1. m-phase (P21/c) HfO2 containing 12.5 at.% La on a cation basis and compensating V_O on 3.12% of the O sites, with La successively filling adjacent cation planes parallel to (001) of the polar phase, unstrained Hf28La4O62 supercell: GGA-PBEsol (remark: not checked against measurements) shortest lattice parameter of the pseudocubic cell 5.149 angstrom, intermediate pseudocubic lattice constant 5.224 angstrom, pseudocubic long-axis length 5.329 angstrom
2. Sn-substituted Pbca HfO2 (antipolar orthorhombic), Sn/(all cations) = 6.25%, in-plane cell vectors of the polar phase's (111) plane scaled by +2% biaxial strain, own orientation of lowest energy, one special quasi-random Hf30Sn2O64 cell: r2SCAN+rVV10 (remark: not checked against measurements) shortest lattice parameter of the pseudocubic cell 5.045 angstrom, intermediate pseudocubic lattice constant 5.087 angstrom, pseudocubic long-axis length 5.265 angstrom